PBEsol0 gives PbSnTe2 (R-3m) a theoretical minimum direct band gap of 1.235 eV.

PBE predicts that CoNiRu2 (P3m1) (in the unit cell of Ru2IrNi) has an electronic density of states near the Fermi level (within about 0.2 eV) of 1.293 states/eV per atom, a spin polarization near the Fermi level of -26.68 %, a highest spin magnetic moment among all atomic sites of 1.675 μB, a Drude plasma energy ħω_p averaged over directions of 5.424 eV, an ab-plane unscreened plasma frequency of 5.578 eV and a Drude plasma energy ħω_p along the c axis of 5.103 eV.